Calculated properties

ScMnCo (Cmcm) by r2SCAN meta-GGA => mean energy of a set of vacancies 2.28 eV
La3RuSbSiO2Br (P4/nmm) by r2SCAN meta-GGA => shear modulus 30 GPa, Young's modulus 79 GPa
Ni11Ge3Se2 (I4/mmm) by r2SCAN+rVV10 => volume 13 Å³ per atom
LaY8Mn7O24 (P-1) by r2SCAN+U => formation energy -3.1 eV per atom